Simulation summary

[CCSD(T)//PBE0-D3(BJ)] the gas-phase reaction WO2F2 + SiH4 → WO2HF + SiH3F (remark: not checked against measurements): enthalpy of reaction at 298 K = -0.1 kJ/mol
[LAK on r²SCAN geometries] amorphous InGaZnO4 of low density (4.75 g/cm³), Zn atom (bonded to 4 O; 3.61 Å from the defect) (the higher in coupling of 2 such) at interstitial H (charge +1; as a hydroxyl; nearest metals In at 2.6 Å, In at 2.6 Å, Ga at 2.8 Å, Zn at 3.4 Å and In at 3.5 Å) (remark: such values missed their lab check; a learned potential made the glass): QCC C_Q for Zn-67 = 27.0 MHz
[ωB97M-V//ωB97X-D3(BJ)] gas-phase Ru⁻ loss from Ru(C2H4)⁻ with C2H4 as the neutral fragment (remark: not checked against measurements; spin-contaminated; an atom's spin-orbit lowering may be too small): ΔE_diss(0 K) = 0.99 eV
[r²SCAN + SOC] D022 TaNi3 (remark: not checked against measurements): squared Drude plasma frequency (ħω_p)² along a = 20.0 eV², squared Drude plasma frequency (ħω_p)² along c = 15.8 eV²
[r²SCAN+rVV10] a-SiO2 surface, OH coverage 4.1 nm⁻², reaction O-SiH2(NEt2)* → O-SiH3* + EtN=CHMe (β-hydride elimination; following O-H* + SiH2(NEt2)2 → O-SiH2(NEt2)* + HNEt2; the grafted Si is bonded to one O of the surface), slab model with a 1.45 nm² lateral cell (remark: one patch of a glass that a learned potential made): transition-state interatomic distance of the Si–H bond made in the reaction = 1.61 Å, TS bond length of the C–H bond that is cleaved = 1.45 Å, TS bond length of the Si–N bond that is cleaved = 2.14 Å, lower limit of the transition-state imaginary frequency = 473 cm⁻¹
[RPBE//rev-vdW-DF2] loss of one Br atom from adsorbed TiBr3 to the N/Ti-terminated TiN(100) surface, leaving TiBr2* and Br*: transition-state energy relative to the adsorbed reactant = 0.72 eV
[r²SCAN+rVV10//rev-vdW-DF2] CH2CO(ads) on Mo(321) (remark: the same calculation in rev-vdW-DF2 missed its lab check on binding energies): harmonic free energy of adsorption at 10 Pa and 200 °C = -1.97 eV, harmonic free energy of adsorption at 10 Pa and 300 °C = -1.69 eV, harmonic free energy of adsorption at 10 Pa and 400 °C = -1.42 eV
[RPBE + defect scattering theory] Mo3Si in Pm-3n, Mo_Si (remark: not checked against measurements): Δρ_0/c in the dilute limit = 24.3 μΩ cm per at.%
[r²SCAN+rVV10] Hf0.5Zr0.5O2 in the polar orthorhombic Pca2_1 structure with V replacing 12.5% of the cations and 3.12% of the cation sites left empty for charge compensation, unstressed, one Zr14Hf13V4O64 SQS, uniform polarization inversion, SA-type oxygen displacement across the cation planes, Pbcm structure on the path: mean anion–cation relative displacement = 0.870 Å, effective anion charge averaged over the switching path = -2.05 e
[scalar-relativistic r²SCAN] scandium–mercury neutral-atom pair in isolation, ΔE = E_pair − ΣE_atom, lowest electronic state identified (remark: not checked against measurements): interaction potential at an internuclear distance of 0.7 Å = 729.9 eV, interaction potential at an internuclear distance of 0.8 Å = 433.2 eV, interaction potential at an internuclear distance of 0.9 Å = 267.5 eV, interaction potential at an internuclear distance of 1 Å = 170.6 eV, interaction potential at an internuclear distance of 1.1 Å = 111.2 eV, interaction potential at an internuclear distance of 1.2 Å = 73.72 eV
[ωB97M-V/SMD//B3LYP-D4] the second transition state in the aqueous cleavage of the Si-O bond of Si(OSiH3)(OH)2-OH (a cluster model of SiO2) by F⁻, 3 further explicit waters, etchant at 1 mol/L, associative path; at this point: Si-O breaks and 2 H transfers: Si-O WBO (bond to leaving group) = 0.28, partial charge on the central Si from IAO population analysis = 1.92 e, leaving-oxygen IAO charge = -0.77 e
[r²SCAN+rVV10] clean (-111) face of HfO2 in the monoclinic phase, surface Hf atom (bonded to 6 O, and to O of the adsorbate; 1.3 Å below the adsorbate-free surface's top heavy atom; one of 2 alike) beside reacted acetylacetone (enol) (split into C5H7O2 (on Hf) and H (on O)), surface coverage 0.76 nm⁻² (remark: other products may be lower): Hf-O bond length (min) = 2.07 Å, largest bonded Hf–O distance = 2.24 Å, hafnium–oxygen bond distance to the adsorbate = 2.09 Å